First-principles data

crystal, system, functional, remark, result
a free-standing (011) film of 5 cation layers cut from monoclinic (P21/c) Hf0.5Zr0.5O2, "Hf and Zr in alternate planes, bare", one-shot HSE06 on r2SCAN+rVV10 orbitals and geometries, this method missed its lab check; the k-mesh can miss a band edge, "ionisation energy (from the bulk band edge, face with the higher vacuum level) 7.48 eV; ionisation energy (from the bulk band edge, face with the lower vacuum level) 7.08 eV"
"substrate-free ZrO2 film 6 cation layers thick, cut parallel to the (110) plane of the tetragonal P42/nmc crystal", "indexed on a 3.6 × 3.6 × 5.2 Å cell, with 1 HF taken up on each face per 26 Å² cell", r2SCAN+rVV10, the same calculation in HSE06 missed its lab check; it may have no barrier to the lower form; sensitive to the arrangement of H; only metastable; the k-mesh can miss a band edge, "ionisation energy (from the bulk band edge, mean of both faces) 8.05 eV"
a free-standing (110) film of 6 cation layers cut from tetragonal (P42/nmc) HfO2, "indexed on a 3.6 × 3.6 × 5.2 Å cell, with 1 × (3 O replaced by 2 N) on each face per 26 Å² cell", r2SCAN+rVV10, not checked against measurements; it may have no barrier to the lower form; only metastable; the k-mesh can miss a band edge, ionisation energy (mean of both faces) 6.95 eV; electron affinity (mean of both faces) 3.62 eV; calculated band gap (counting any surface states) 3.3 eV